[PBEsol ΔSCF on r²SCAN+rVV10 geometries] bare hexagonal La2O3(0001) surface, Si atom (bonded to N and 3 C) of intact adsorbed SiMe3(NMe2), adsorption density 0.83 nm⁻² (remark: its lab check passed, but had no case like this; a little less sure, as it converged slowly): core-level Si 2p3/2 binding energy (from the vacuum level of the adsorbate-free surface, calibrated to one measured line) = 105.51 eV
[r2SCAN meta-GGA] bixbyite indium oxide [Ia-3], pair made of Mo replacing In and Zn replacing In (Mo_In–Zn_In), q = +2, 6-fold coordinated In site, host In–O bond lengths 2.13–2.23 Å (remark: such values missed their lab check): initial-state O 1s binding-energy shift from the perfect crystal (one atom 1.4 Å from the defect's centre) = 1.93 eV, initial-state O 1s binding-energy shift from the perfect crystal (one atom 1.6 Å from the defect's centre) = 1.03 eV, initial-state O 1s binding-energy shift from the perfect crystal (one atom 2.5 Å from the defect's centre) = 1.73 eV, initial-state O 1s binding-energy shift from the perfect crystal (one atom 2.6 Å from the defect's centre) = 0.58 eV, initial-state O 1s binding-energy shift from the perfect crystal (one atom 2.7 Å from the defect's centre) = 0.60 eV, initial-state O 1s binding-energy shift from the perfect crystal (one atom 2.9 Å from the defect's centre) = 0.61 eV